Relaxed structures from a DFT study of Sn on Zn's site near the interface of amorphous Al2O3 on amorphous InGaZn4O7

They can include metastable forms and reference structures, such as a clean host or a free molecule. Learned potentials proposed many of the starting structures, and made any amorphous part.

A periodic cell (Al52Ga11In11O155SnZn43, charge +1, net moment 1 μB), relaxed in HSE06:
273
Lattice="11 0 0 0 11 0 0 0 25.5228" pbc="T T T"
Al 3.607 1.325 0.021
Zn 3.562 4.382 0.018
Zn 0.543 1.33 0.142
O 5.511 3.882 0.149
O 8.543 7.721 0.144
Al 10.672 4.568 0.338
Zn 5.086 8.609 0.345
Ga 6.646 0.479 0.45
Zn 2.23 6.949 0.354
Zn 10.505 7.885 0.379
O 7.002 9.71 0.542
In 7.542 5.789 0.629
O 3.203 8.822 0.761
Zn 8.601 2.293 1.384
O 2.988 5.59 1.422
O 6.002 7.172 1.415
O 3.947 1.828 1.689
O 10.417 1.544 1.797
O 7.742 3.979 2.043
O 6.843 1.353 2.053
O 10.84 4.45 2.136
O 0.887 7.575 2.094
In 7.75 8.415 2.057
In 5.694 3.182 2.237
Zn 4.449 6.497 2.373
Zn 1.356 5.669 2.565
O 8.687 6.582 2.57
Zn 2.384 8.868 2.584
Zn 10.711 10.873 2.709
O 9.554 9.329 2.89
Ga 3.033 0.941 3.026
O 1.667 10.646 3.035
Zn 0.299 2.757 3.158
O 4.832 4.835 3.305
Zn 10.469 7.631 3.488
In 8.909 4.792 3.627
O 3.808 7.899 3.642
O 6.969 9.563 3.57
Zn 6.234 0.601 3.74
O 2.141 2.396 3.815
O 4.352 10.94 3.841
O 5.534 2.49 4.345
Zn 5.355 8.879 4.39
O 1.92 5.452 4.46
Ga 8.68 9.971 4.498
In 3.387 3.841 4.644
O 10.263 0.147 4.745
O 10.15 3.325 4.745
Zn 5.751 5.659 4.797
O 0.877 8.361 4.875
O 9.902 6.297 5.053
Zn 2.565 7.309 5.061
Zn 1.02 10.313 5.062
O 7.679 0.421 5.187
O 7.56 4.941 5.3
O 6.323 7.323 5.508
Zn 4.135 0.304 5.713
In 0.351 4.819 5.762
O 8.859 8.669 5.792
Zn 9.515 1.624 5.877
Ga 8.113 6.858 5.885
O 4.619 4.62 6.091
In 6.376 3.213 6.156
O 5.393 9.798 6.203
O 2.32 0.127 6.257
In 10.698 7.944 6.588
O 1.81 3.573 6.678
O 3.242 7.809 6.825
Sn 6.793 0.084 6.961
O 5.212 1.402 6.966
Zn 1.522 1.661 7.033
Zn 5.234 8.066 7.119
O 7.849 1.882 7.225
O 0.57 6.171 7.428
O 10.664 1.529 7.596
O 0.638 9.399 7.646
Zn 2.597 9.569 7.598
O 8.721 6.935 7.72
Zn 4.741 5.148 7.967
O 6.349 4.089 8.114
Zn 2.331 6.799 8.218
Ga 2.027 3.858 8.523
O 5.632 6.815 8.508
O 6.989 9.925 8.542
Zn 4.205 1.183 8.643
Zn 0.015 10.873 8.686
Zn 9.954 2.85 8.803
Zn 7.378 5.695 8.807
O 2.546 2.127 8.903
O 3.871 10.282 8.913
Zn 7.089 2.549 8.972
Zn 10.282 5.729 8.962
O 3.166 5.154 9.096
In 8.47 8.535 9.173
O 8.826 4.434 9.312
O 0.477 4.036 9.486
O 2.362 7.774 9.834
O 9.541 10.182 9.801
O 5.702 1.471 9.923
O 8.653 2.08 10.163
O 10.432 7.168 10.249
Zn 5.716 10.322 10.202
O 1.205 0.016 10.269
O 7.563 7.138 10.39
Zn 5.554 7.311 10.385
In 2.87 9.63 10.712
Ga 8.586 0.405 10.915
In 2.165 1.731 11.02
Ga 1.083 7.306 11.041
Ga 8.456 3.715 11.186
Zn 3.482 5.152 11.237
O 4.788 8.869 11.242
O 6.624 3.918 11.327
Ga 5.404 2.502 11.419
O 3.71 3.224 11.479
Zn 0.451 4.438 11.466
Zn 10.836 10.052 11.463
O 7.17 10.47 11.462
O 3.549 0.347 11.793
Zn 8.975 6.99 11.76
O 9.627 4.986 11.852
O 4.971 6.178 11.929
O 1.726 5.827 12.044
O 1.222 8.84 12.041
O 0.732 2.677 12.186
O 9.808 0.459 12.265
O 9.422 8.676 12.665
Zn 6.465 5.316 12.793
O 8.462 2.681 12.92
Zn 4.752 7.873 12.994
O 5.647 1.661 13.138
Zn 7.773 9.602 13.082
Ga 10.195 2.028 13.195
Al 4.149 0.547 13.418
O 7.999 6.262 13.612
Zn 0.036 8.596 13.71
Zn 9.673 5.328 13.829
O 3.026 7.56 13.89
Ga 7.117 2.442 14.146
Zn 4.314 3.274 14.113
Al 2.026 6.101 14.057
O 6.352 8.35 14.114
Zn 1.584 2.703 14.182
O 2.727 4.449 14.232
O 0.236 6.688 14.241
O 3.199 1.676 14.254
O 6.184 4.088 14.344
O 4.239 10.005 14.339
O 10.524 3.756 14.403
O 0.208 1.286 14.477
O 7.211 10.665 14.634
O 1.25 9.655 14.842
Al 7.565 7.332 14.99
Al 2.866 8.945 14.959
Al 5.794 9.782 15.275
Al 0.371 0.013 15.587
O 7.806 1.902 15.783
O 9.047 7.83 15.846
Al 8.131 0.194 16.005
O 4.338 5.693 16.015
O 1.826 6.021 15.995
O 9.716 10.429 15.967
Al 10.762 3.784 16.123
Al 5.894 4.791 16.072
Al 0.193 6.723 16.07
O 4.592 3.246 16.167
Al 2.959 4.448 16.161
O 6.799 6.388 16.231
O 1.496 3.266 16.268
O 5.327 0.168 16.568
O 10.107 5.431 16.59
O 3.185 8.428 16.598
O 6.375 8.908 16.707
O 7.398 4.17 16.977
Al 9.729 8.97 16.976
O 0.908 0.543 17.09
Al 4.842 1.788 17.13
O 0.334 8.205 17.068
O 9.849 2.887 17.254
Al 3.508 6.496 17.416
Al 1.617 2.008 17.547
Al 7.962 2.553 17.541
Al 8.554 5.37 17.551
O 7.734 0.016 17.739
Al 6.416 7.463 17.801
Al 1.924 8.657 17.84
O 3.284 1.539 17.947
O 3.064 4.732 17.939
Al 6.081 10.25 17.988
O 6.171 2.35 18.213
O 5.02 6.557 18.436
O 7.778 6.6 18.566
O 2.414 7.196 18.626
O 9.476 9.43 18.671
O 2.223 10.036 18.848
O 1.089 2.95 18.933
O 8.789 1.901 19.093
Al 10.196 3.075 19.109
O 9.163 4.575 19.1
O 5.969 8.821 19.077
Al 8.939 0.14 19.244
O 5.087 0.142 19.325
Al 3.326 0.346 19.256
Al 2.508 4.189 19.495
Al 5.737 3.096 19.731
O 3.94 3.102 20.105
O 6.447 4.691 20.058
O 1.129 5.293 20.072
Al 5.182 5.926 20.076
O 0.726 8.41 20.142
Al 10 8.502 20.062
Al 8.174 5.625 20.152
O 10.668 0.248 20.261
Al 2.017 6.957 20.333
Al 1.175 10.144 20.419
O 9.329 6.994 20.463
O 3.562 5.569 20.632
Al 5.029 8.636 20.565
O 7.752 10.8 20.555
O 2.435 0.426 20.79
Al 6.102 0.339 20.863
O 10.524 3.023 20.946
O 3.304 8.323 20.976
O 5.898 2.062 21.153
O 5.844 7.152 21.182
Al 0.563 4.356 21.419
O 9.522 9.18 21.646
O 5.284 9.982 21.65
Al 10.741 1.42 21.665
Al 4.245 2.619 21.843
O 2.178 3.752 22.038
O 8.371 5.542 22.019
O 1.827 6.629 22.136
Al 9.026 7.286 22.185
Al 8.403 10.476 22.221
O 0.942 10.07 22.356
O 9.23 1.116 22.515
Al 3.274 5.324 22.499
Al 2.338 0.312 22.577
Al 2.97 8.052 22.743
O 3.947 1.138 22.772
O 4.699 4.067 22.812
O 1.056 1.608 22.939
O 6.831 0.31 22.984
O 10.781 4.808 22.959
O 7.624 7.924 22.987
Al 5.966 7.205 23.064
O 4.204 6.81 23.155
Al 8.952 4.574 23.332
O 10.429 7.482 23.276
O 7.549 3.374 23.384
Al 10.609 9.3 23.355
Al 5.053 10.552 23.37
Al 7.89 1.655 23.521
O 3.246 9.832 23.478
Al 0.812 6.34 23.647
Al 1.637 3.261 23.764
O 8.957 9.931 23.887
Al 6.033 4.205 23.979
O 2.271 5.08 24.081
O 5.745 8.85 24.068
O 6.528 5.865 24.194
O 1.93 7.852 24.215
Al 7.689 8.87 24.525
O 2.999 2.721 24.764
Al 2.112 9.553 24.991
O 5.035 0.392 25.065
O 0.385 3.162 25.09
O 9.065 4.72 25.117
O 0.289 9.524 25.073
O 8.015 1.464 25.242
O 0.335 6.132 25.422
O 2.163 0.299 25.502

A periodic cell (Al104Ga22In22O310SnZn87, charge +2), relaxed in HSE06:
546
Lattice="11 11 0 -11 11 0 0 0 25.5228" pbc="T T T"
Zn 3.579 4.375 0.039
O 2.177 11.3 0.009
Al -7.382 12.337 0.033
Al 3.617 12.331 0.034
Zn 3.57 15.384 0.018
O -2.445 18.734 0.137
Zn 0.558 1.338 0.154
O -2.436 7.751 0.181
Zn 0.554 12.331 0.155
O -5.471 14.893 0.159
O 5.515 14.872 0.161
Al -0.315 4.584 0.348
Zn 2.279 6.922 0.299
Zn 5.096 8.623 0.343
Al -0.311 15.579 0.318
Zn 2.255 17.957 0.342
Zn -0.471 7.905 0.423
Zn -5.905 8.628 0.359
Ga 6.66 11.491 0.444
Zn -0.48 18.894 0.368
O 7.011 9.722 0.537
Ga -4.352 11.492 0.495
In -3.429 5.826 0.649
O -3.997 9.722 0.569
In -3.442 16.803 0.627
O -7.791 8.83 0.762
O 3.206 8.81 0.761
O 2.992 5.601 1.429
O -4.985 7.187 1.423
O 6.017 7.188 1.414
Zn -2.382 13.305 1.398
Zn 8.619 13.297 1.386
O 3.006 16.599 1.418
O 3.96 12.831 1.701
O -7.041 12.863 1.692
O -0.563 1.56 1.817
O -0.567 12.558 1.812
In 7.768 8.434 2.047
O -3.232 14.997 2.049
O -3.23 3.976 2.058
O 0.852 7.598 2.123
In -3.26 8.446 2.106
O -4.126 12.361 2.102
O 6.859 12.358 2.051
O -0.13 15.473 2.103
O 0.89 18.593 2.075
O -0.155 4.47 2.15
In -5.277 14.189 2.247
In 5.716 14.191 2.243
Zn 4.458 6.522 2.366
Zn 4.465 17.507 2.374
Zn 1.366 16.693 2.545
Zn 1.354 5.711 2.563
O -2.337 6.593 2.597
Zn -8.62 8.887 2.588
Zn 2.365 8.876 2.576
O -2.289 17.607 2.555
Zn 10.75 10.891 2.741
Zn -0.318 10.895 2.757
O -1.476 9.358 2.941
O -1.434 20.358 2.889
O -9.304 10.675 3.048
Ga 3.033 11.938 3.026
Ga -7.936 11.964 3.046
O 1.658 10.655 3.053
Zn 0.322 13.792 3.146
Zn 0.328 2.778 3.16
O 4.861 4.865 3.285
O 4.858 15.849 3.317
Zn -0.552 7.673 3.539
Zn -0.509 18.661 3.481
In -2.076 4.799 3.639
O -7.2 7.901 3.619
O 3.804 7.915 3.636
O -4.052 9.576 3.632
O 6.976 9.571 3.563
In -2.062 15.831 3.624
Zn 6.237 11.598 3.73
O 2.17 2.442 3.804
O 4.356 10.944 3.841
O 2.164 13.411 3.808
O -6.599 11.021 3.856
Zn -4.692 11.646 3.854
O 5.556 13.486 4.337
Zn -5.717 8.936 4.429
Zn 5.362 8.883 4.385
O -5.449 13.554 4.358
O 1.937 16.463 4.438
O 1.945 5.457 4.45
Ga 8.691 9.982 4.493
In 3.444 3.856 4.619
Ga -2.372 9.996 4.584
In 3.392 14.861 4.623
O -0.794 14.422 4.674
O -0.82 3.323 4.757
Zn -5.247 5.689 4.829
O -0.742 11.157 4.771
O 10.279 11.154 4.761
Zn -5.235 16.676 4.799
O 0.907 19.378 4.845
O 0.879 8.354 4.904
O -1.061 17.343 5.044
O -1.072 6.242 5.051
Zn 2.574 7.319 5.061
Zn -9.957 10.324 5.133
Zn 1.002 10.308 5.09
Zn 2.596 18.319 5.067
O 7.682 11.419 5.185
O -3.434 4.915 5.304
O -3.416 16.034 5.276
O -3.334 11.409 5.363
O 6.313 7.357 5.506
O -4.64 7.317 5.562
O -2.079 8.597 5.748
Zn 4.131 11.298 5.713
Zn -6.748 11.447 5.745
In 0.366 15.843 5.738
In 0.389 4.821 5.751
O -2.13 19.681 5.782
Zn -1.463 1.617 5.896
Ga -2.871 6.834 5.905
Zn -1.603 12.512 5.949
Ga -2.89 17.88 5.886
O 4.63 4.651 6.079
O 4.614 15.602 6.083
O -5.896 9.723 6.192
O 5.392 9.805 6.202
O -8.61 11.21 6.216
In -4.557 14.213 6.183
In 6.369 14.21 6.152
O 2.324 11.128 6.259
In -0.291 7.928 6.63
In -0.281 18.949 6.56
O 1.795 3.581 6.696
O 1.788 14.574 6.662
O 3.239 7.812 6.827
O 3.239 18.727 6.841
Zn -4.37 10.799 6.921
Sn 6.79 11.088 6.953
O 5.212 12.401 6.961
O -5.633 12.454 7.02
Zn 1.496 12.656 7.023
Zn 1.542 1.659 7.059
Zn 5.231 8.068 7.117
O -2.818 13.461 7.145
Zn -5.676 8.127 7.235
O 7.852 12.874 7.217
O 0.577 6.151 7.433
O 0.545 17.172 7.411
Zn -8.265 9.571 7.464
O 0.702 20.466 7.496
O -0.326 1.528 7.6
Zn 2.604 9.575 7.611
O -0.315 12.468 7.606
O -2.25 6.911 7.732
O 0.66 9.38 7.665
O -2.292 17.957 7.714
Zn 4.713 5.141 7.966
Zn 4.711 16.127 7.965
O 6.331 15.062 8.104
Zn 2.333 6.804 8.226
O -4.724 15.076 8.178
Zn 2.317 17.784 8.227
Ga 2.026 3.85 8.537
O -5.375 6.749 8.535
O 5.611 6.821 8.506
O -4.233 9.642 8.46
O 7.005 9.938 8.525
Zn -1.304 13.875 8.549
Ga 1.972 14.842 8.517
Zn -6.753 12.173 8.588
Zn 4.198 12.193 8.645
Zn 0.001 10.863 8.692
Zn 0.06 21.833 8.66
Zn -1.029 2.823 8.832
Zn -3.636 5.661 8.823
Zn -4.003 13.395 8.812
Zn -3.671 16.671 8.817
O -7.17 10.295 8.913
O 3.881 10.286 8.918
O -8.433 13.123 8.892
O 2.534 13.12 8.892
Zn -0.734 5.721 8.976
Zn 7.094 13.544 8.972
Zn -0.735 16.728 8.961
O 3.146 5.158 9.102
O 3.133 16.123 9.087
In -2.656 8.536 9.156
In 8.46 8.523 9.187
O -2.178 4.404 9.302
O -2.207 15.496 9.34
O 0.403 15.031 9.419
O 0.472 4.019 9.492
O -1.51 10.151 9.741
O 2.385 7.765 9.845
O 9.559 10.166 9.761
O 2.326 18.759 9.834
O -5.305 12.418 9.933
O 5.702 12.464 9.918
Zn -5.286 10.246 10.106
O -2.438 13.067 10.086
Zn 5.703 10.322 10.199
O 8.65 13.06 10.159
O -0.591 18.185 10.235
O -0.528 7.121 10.279
O -9.809 11.009 10.259
O 1.194 10.98 10.271
O -3.432 7.078 10.403
Zn -5.449 7.272 10.401
Zn 5.533 7.311 10.385
O -3.463 18.15 10.398
In -8.138 9.614 10.69
In 2.86 9.628 10.722
Ga -2.445 11.406 10.858
Ga 8.598 11.377 10.89
In -8.822 12.712 11.005
In 2.14 12.711 11.003
Ga 1.057 18.295 11.047
Ga 1.115 7.283 11.058
Ga -2.573 14.702 11.114
Ga -2.548 3.693 11.193
O -6.229 8.836 11.229
O 4.782 8.873 11.249
Zn 3.454 16.133 11.239
Zn 3.5 5.124 11.251
O 6.622 14.903 11.321
Zn -0.215 9.992 11.43
O -3.828 10.406 11.396
O 7.187 10.431 11.427
Ga -5.581 13.482 11.4
Ga 5.391 13.495 11.415
O -4.393 14.914 11.352
Zn 0.408 15.414 11.392
Zn 0.457 4.425 11.475
O -7.284 14.199 11.47
O 3.696 14.206 11.461
Zn -0.159 21.045 11.457
Zn -2.001 6.979 11.747
O -7.491 11.316 11.812
O 3.54 11.349 11.791
O -1.399 15.966 11.841
Zn -2.041 17.97 11.758
O -1.372 4.956 11.851
O -6.048 6.146 11.941
O 4.971 6.176 11.934
O 1.216 8.829 12.042
O 1.691 16.802 12.025
O 1.212 19.829 12.043
O 1.746 5.802 12.056
O 0.741 2.658 12.178
O 9.807 11.447 12.249
O -1.202 11.456 12.186
O 0.726 13.678 12.162
O -1.573 8.673 12.653
O -1.586 19.666 12.655
Zn -4.534 5.309 12.79
Zn -4.531 16.303 12.793
O -2.538 2.662 12.919
O -2.539 13.66 12.888
Zn -6.263 7.861 12.985
Zn 4.756 7.866 12.996
Zn -3.243 9.594 13.046
Zn 7.77 9.594 13.073
O -5.356 12.644 13.129
O 5.642 12.651 13.132
Ga -0.811 13.003 13.148
Ga -0.799 2.015 13.185
Al -6.858 11.533 13.416
Al 4.136 11.549 13.417
O -2.996 6.252 13.607
O -3 17.254 13.613
Zn 0.039 8.587 13.707
Zn 0.025 19.59 13.706
Zn -1.326 5.317 13.827
Zn -1.331 16.296 13.805
O 3.03 7.554 13.89
O 3.011 18.546 13.881
Al 2.005 17.09 14.045
Al 2.037 6.089 14.058
O -4.651 8.338 14.102
O 6.355 8.345 14.116
Ga -3.875 13.43 14.124
Ga 7.113 13.431 14.143
Zn -6.674 14.255 14.11
Zn 4.308 14.272 14.118
Zn 1.595 2.689 14.177
O 2.74 4.438 14.235
O 0.244 6.677 14.239
Zn 1.566 13.706 14.164
O 2.723 15.447 14.223
O 0.22 17.681 14.229
O -6.763 9.989 14.339
O 4.238 10.005 14.338
O -7.792 12.664 14.272
O 3.188 12.679 14.254
O -4.809 15.075 14.347
O 6.184 15.08 14.341
O -0.469 3.746 14.397
O 0.205 12.256 14.427
O -0.472 14.738 14.399
O 0.213 1.274 14.468
O -3.784 10.65 14.619
O 7.213 10.663 14.627
O 1.251 9.644 14.842
O 1.245 20.642 14.844
Al -3.435 7.325 14.981
Al -8.138 8.929 14.954
Al 2.868 8.94 14.957
Al -3.426 18.325 14.987
Al -5.203 9.77 15.264
Al 5.796 9.78 15.271
Al -10.625 11.006 15.584
Al 0.371 11.011 15.568
O -1.957 7.829 15.842
O -3.194 12.894 15.771
O 7.806 12.899 15.781
O -1.944 18.831 15.843
O 4.351 5.691 16.017
O 1.839 6.018 15.995
O -1.282 10.425 15.963
O 9.718 10.428 15.967
Al -2.868 11.186 15.992
Al 8.133 11.191 16.001
O 4.336 16.693 16.012
O 1.808 17.013 15.982
Al -0.231 3.777 16.117
Al 0.205 6.715 16.067
Al -0.242 14.785 16.118
Al -5.099 15.782 16.07
Al 5.893 15.787 16.07
Al 0.176 17.722 16.058
Al 2.973 4.439 16.16
O -4.204 6.385 16.224
O -6.407 14.244 16.171
O 4.597 14.247 16.168
Al 2.946 15.458 16.152
O -4.182 17.38 16.236
O 1.502 3.262 16.266
O 1.493 14.266 16.26
O -0.884 5.425 16.586
O -7.816 8.414 16.595
O 3.188 8.424 16.598
O -5.667 11.163 16.562
O 5.332 11.169 16.565
O -0.904 16.426 16.585
O -4.624 8.903 16.702
O 6.375 8.906 16.705
O -3.597 4.169 16.978
Al -1.269 8.966 16.97
O -3.604 15.159 16.982
Al -1.266 19.97 16.976
O 0.335 8.197 17.067
O -10.089 11.542 17.086
O 0.912 11.549 17.067
Al -6.154 12.781 17.124
Al 4.845 12.789 17.129
O 0.334 19.197 17.072
O -1.148 2.887 17.253
O -1.149 13.881 17.25
Al 3.51 6.495 17.411
Al 3.52 17.497 17.418
Al 1.623 2.005 17.544
Al 1.619 13.01 17.536
Al -3.035 13.54 17.533
Al 7.966 13.55 17.538
Al -2.454 16.369 17.546
Al -2.434 5.363 17.551
O -3.261 11.016 17.732
O 7.738 11.016 17.738
Al -4.574 7.457 17.795
Al 6.419 7.463 17.802
Al 1.924 8.655 17.835
Al 1.925 19.651 17.838
O 3.071 4.731 17.939
O -7.71 12.536 17.948
O 3.286 12.54 17.945
O 3.063 15.736 17.932
Al -4.914 10.245 17.981
Al 6.084 10.249 17.984
O -4.828 13.34 18.213
O 6.174 13.35 18.214
O -5.969 6.554 18.438
O 5.021 6.563 18.437
O -3.211 6.597 18.56
O 2.415 7.196 18.626
O -3.221 17.601 18.57
O 2.425 18.197 18.63
O -1.518 9.431 18.669
O -1.517 20.433 18.672
O -8.776 10.033 18.845
O 2.215 10.037 18.842
O 1.096 2.948 18.931
O 1.093 13.949 18.928
Al -0.797 3.075 19.11
O -1.826 4.577 19.104
O -5.016 8.818 19.077
O 5.977 8.824 19.078
O -2.208 12.9 19.092
O 8.794 12.903 19.093
Al -0.803 14.076 19.104
O -1.833 15.577 19.097
Al -2.059 11.14 19.241
Al 8.944 11.142 19.242
Al 3.325 11.343 19.249
O -5.909 11.132 19.323
O 5.086 11.14 19.319
Al -7.668 11.339 19.252
Al 2.51 4.188 19.491
Al 2.512 15.188 19.486
Al -5.26 14.099 19.725
Al 5.744 14.103 19.73
O -4.543 4.696 20.062
O 1.135 5.292 20.075
Al -5.805 5.934 20.083
Al 5.186 5.93 20.076
O 0.726 8.409 20.147
Al -1 8.508 20.065
O -7.057 14.109 20.11
O 3.946 14.111 20.104
O -4.551 15.694 20.056
O 1.143 16.293 20.076
Al -2.819 16.626 20.149
O 0.735 19.411 20.146
Al -0.991 19.503 20.061
Al -2.818 5.627 20.153
Al 2.021 6.957 20.332
O -0.329 11.247 20.265
O 10.677 11.253 20.26
Al 2.032 17.958 20.335
Al -9.817 10.146 20.418
Al 1.178 10.142 20.419
O -1.675 7.002 20.467
O -1.664 17.996 20.462
O 3.567 5.577 20.638
Al -5.953 8.643 20.57
Al 5.035 8.642 20.565
O -3.241 10.806 20.559
O 7.755 10.807 20.555
O 3.577 16.577 20.639
O -8.554 11.427 20.788
O 2.441 11.422 20.786
O -0.464 3.026 20.948
Al -4.893 11.343 20.856
Al 6.103 11.345 20.851
O -0.467 14.024 20.944
O -7.68 8.33 20.979
O 3.308 8.332 20.975
O -5.097 13.065 21.148
O -5.14 7.159 21.193
O 5.846 7.157 21.184
O 5.902 13.066 21.151
Al 0.57 4.36 21.426
Al 0.576 15.352 21.419
O 5.292 9.99 21.65
O -1.472 20.187 21.642
Al -0.248 1.423 21.666
O -1.48 9.184 21.652
O -5.7 9.988 21.658
Al -0.255 12.421 21.666
Al -6.741 13.626 21.845
Al 4.25 13.629 21.843
O -2.621 5.546 22.025
O 2.193 14.75 22.042
O -2.624 16.545 22.018
O 2.183 3.765 22.054
O 1.83 6.633 22.138
O 1.842 17.635 22.137
Al -1.973 7.295 22.189
Al -2.592 10.486 22.228
Al 8.409 10.483 22.217
Al -1.968 18.291 22.182
O -10.049 10.079 22.353
O 0.949 10.069 22.358
Al 3.28 5.333 22.505
O -1.762 12.124 22.527
O 9.239 12.122 22.513
Al 3.288 16.33 22.503
Al -8.649 11.319 22.576
Al 2.347 11.315 22.572
Al -8.015 8.062 22.744
Al 2.972 8.064 22.738
O -7.042 12.147 22.776
O 3.953 12.146 22.769
O -6.292 15.075 22.818
O 4.712 15.072 22.822
O 1.066 1.615 22.945
O 1.066 12.608 22.937
O -0.212 4.811 22.97
O -3.364 7.921 23.018
O 7.63 7.929 22.985
O -4.16 11.319 22.996
O 6.84 11.318 22.993
O -0.209 15.812 22.955
Al -5.023 7.212 23.081
Al 5.97 7.212 23.064
O -6.784 6.818 23.164
O 4.206 6.824 23.16
Al -2.043 4.586 23.343
O -0.569 7.488 23.279
Al -2.038 15.576 23.326
O -0.562 18.49 23.27
Al -0.382 20.309 23.349
Al -0.386 9.304 23.364
Al -5.929 10.564 23.379
Al 5.062 10.565 23.369
O -3.442 14.377 23.393
O 7.56 14.381 23.398
O -7.742 9.845 23.482
O 3.253 9.844 23.483
Al -3.101 12.657 23.542
Al 7.903 12.661 23.523
Al 0.809 6.351 23.647
Al 0.822 17.349 23.64
Al 1.645 3.27 23.773
Al 1.647 14.258 23.763
O -2.035 9.942 23.895
O 8.966 9.938 23.882
Al -4.956 15.213 23.984
Al 6.044 15.21 23.996
O 2.285 5.097 24.097
O -5.243 8.863 24.083
O 5.753 8.86 24.067
O 2.283 16.082 24.082
O -4.465 5.87 24.217
O 1.928 7.869 24.206
O -4.469 16.875 24.197
O 1.939 18.864 24.21
Al 7.697 8.88 24.519
Al -3.297 8.883 24.55
O -7.992 13.728 24.768
O 3.001 13.72 24.773
Al -8.878 9.565 24.991
Al 2.118 9.561 24.995
O 0.396 3.172 25.107
O -1.924 4.739 25.13
O 0.298 9.537 25.08
O -5.951 11.406 25.082
O 5.044 11.401 25.068
O 0.386 14.158 25.081
O -1.924 15.735 25.11
O 0.299 20.537 25.066
O 8.038 12.47 25.245
O -2.987 12.474 25.267
O 0.35 6.147 25.432
O 0.35 17.144 25.409
O -8.825 11.308 25.517
